bare NiSi(010), in the setting Pnma, whose b is the shortest axis, surface Ni atom (bonded to 4 Si, and to Cl of the adsorbate; 0.2 Å above the adsorbate-free surface's top heavy atom) beside intact adsorbed AlCl3, coverage 0.89 per nm² by r²SCAN+rVV10 (remark: the thin slab distorts; the surface is metastable, as it has a lower form) → shortest Ni–Si bond 2.24 angstrom, d_max(Ni–Si) 2.37 angstrom, d(Ni–Cl_ads) 2.38 angstrom